* PtNi (R3̄m, no. 166), (112̄0)-oriented surface, slab thickness = 8.0 Å: LDA net magnetic moment μ 0.6 μB per atom
* Nb₂TaC₃ (P3̄m1, no. 164): PET-MAD-S 1.6 (machine-learned potential) heat of formation -0.7 eV/atom
* B2 CsCl, (110)-oriented surface, slab thickness = 11.5 Å: TPSS E_vac − E_CBM 0.8 eV
* TaZrCN (P3m1, no. 156): PBE lattice constant a 3.142 Å, c-axis lattice parameter 5.473 Å
* YLa (R3m, no. 160), (112̄0)-oriented surface, slab thickness = 3.7 Å: PBEsol density of electronic states g(E) within roughly 0.2 eV on either side of the Fermi level 2.546 states/eV per atom
* Pd₂CaSi₂ (I4/mmm, no. 139), (100)-oriented surface, slab thickness = 8.3 Å: PBEsol mean distance to the closest neighbouring atom 2.517 Å, z_max − z_min of the slab's atomic positions 6.456 Å, closest atom–atom distance 2.366 Å
* CuCa₂O₃ (Immm, no. 71), (001)-oriented surface, slab thickness = 12.0 Å: PBEsol work function φ 2.7 eV
* SrTe, (001)-oriented film, about 13 Å thick, with barium in place of the outermost strontium: LAK E_vac − E_CBM 2.2 eV
* MnFe2Co (P3m1), (11-20) surface, 7.3 Å film: PBE (remark: doubtful: it includes the strain energy of another functional's geometry) surface energy 3.9 J/m2
* AlScN₂ (Cm, no. 8), titanium-for-scandium substitution (Ti_Sc) (site 3 of 3), substitution level 1/6: PET-OMat-S+D3(BJ) (machine-learned potential) substitution energy E_sub 0.5 eV
* BiSb₃SeTe₅ (Cm, no. 8), neutral lithium interstitial (Liᵢ), 30-atom simulation cell, with respect to the elemental phases: PBE (remark: doubtful: it includes the strain energy of another functional's geometry) E_f -0.5 eV
* Hg₆S₅I (P1, no. 1), two dopants in close proximity: r2SCAN (remark: doubtful) pair interaction energy (negative = attractive) -1.208 eV
* SnGe₂Si₂ (R3m, no. 160), gallium-for-germanium substitution (Ga_Ge) (next to 4 Ge), Ga doping level: 25%: PBE lattice constant a 4.075 Å, c-axis lattice parameter 51.37 Å, average distance from the impurity site to the 4 nearest atoms 2.503 Å, volume change per atom -0.089 %
* SiGeO₄ (Cmmm, no. 65): PBE lattice constant a 6.126 Å, unit cell dimension b 6.202 Å, c-axis lattice parameter 2.801 Å, ρ 5.141 g/cm3, mean distance to the closest neighbouring atom 1.823 Å, closest atom–atom distance 1.809 Å
* Zn₆K₂O₇ (P4₂/mnm, no. 136): PBE0@PBE calculated minimum direct band gap 3.327 eV
* Cd₄CsAs₃ (P4/mmm, no. 123), rubidium-for-cesium substitution (Rb_Cs), substitution level 1/4: PET-MAD-S 1.6+D3(BJ) (machine-learned potential) substitution energy E_sub 0.2 eV
* Sb₂Se₃ (Pnma, no. 62), nanosheet, 2-layer: PET-OMat-S+D3(BJ) (machine-learned potential) energy of cleavage 0.5 J/m2
* BiInNi₃ (P6̄m2, no. 187): LDA density of electronic states g(E) within roughly 0.4 eV on either side of the Fermi level 0.717 states/eV per atom
* In₂Sc₂YN₅ (Immm, no. 71): PET-OMAD-S (machine-learned potential) atomic volume 12 Å³/atom
* VS₂ (P3̄m1, no. 164), nanosheet, 1-layer: PET-MAD-S 1.6 (machine-learned potential) (remark: doubtful: it includes the strain energy of another functional's geometry) heat of formation -1.0 eV/atom
* α-FeSO₄: PBE maximum spin magnetic moment on a single atom 3.614 μB [experiment: ordered moment = 4.1 μB (CrVO4 type, for Fe)]
* CaH₂O₂, neutral calcium monovacancy (V_Ca) in a sheet, supercell size: 35 atoms: PBE work function φ 5.6 eV
* B2 CoFe (Pm-3m), (110) surface, 9.9 Å film: LDA calculated VBM–CBM gap 0.0 eV [experiment: bulk CoFe (phase not stated): band gap = 0 eV (metallic, no gap)]
* ZnCdO₂ (P3m1, no. 156), (112̄0)-oriented surface, slab thickness = 8.4 Å: LDA calculated minimum direct band gap 0.723 eV